Calculated properties

Calculations on the recoil ejection of F from the surface of Si(110) with an on-top H monolayer (one per top Si) plus an additional 1.6 HF per nm² (kick along the outward normal to the F atom, which has 1 F-Si bond to the surface and is outermost, 1.25 nm² cell at 0 K) with r²SCAN yield a length of its F-Si bond to the surface (before the kick) of 1.60 Å and a Bader charge of the kicked F (before the kick) of -0.84 e.